* amorphous form of InGaZnO4, O atom (bonded to 4 Zn at 1.90 to 2.04 Å), defect-free, quenched sample 2: HSE06 on r2SCAN geometries (remark: such values missed their lab check; a learned potential made the glass) ¹⁷O quadrupolar coupling constant C_Q 2.42 MHz